Calculated properties

1. TiCoNiZn in F-43m: r²SCAN 11 component of the elastic stiffness tensor in Voigt notation 240 GPa, 12 component of the elastic stiffness tensor in Voigt notation 137 GPa, 44 component of the elastic stiffness tensor in Voigt notation 119 GPa
2. trigonal BiScV2O8 in P-3m1, trigonal: r²SCAN ΔE_hull 84 meV/atom, crystal binding energy relative to isolated atoms 5.74 eV atom⁻¹, ρ 4.55 g/cm3, formation enthalpy with spin-orbit coupling -2.498 eV atom⁻¹
3. monoclinic KTaS5 in P21/c, monoclinic: r²SCAN energy separation between the two highest valence bands 0.00 eV
4. Ta2AlC MAX phase in P63/mmc, hexagonal: r²SCAN number of electrons in occupied 5d states per Ta atom 4.0, occupied Ta 5d band center relative to the Fermi level -3.61 eV, number of electrons in occupied 3p states per Al atom 2.2, occupied Al 3p band center relative to the Fermi level -3.56 eV, number of electrons in occupied 2p states per C atom 3.2, occupied C 2p band center relative to the Fermi level -5.31 eV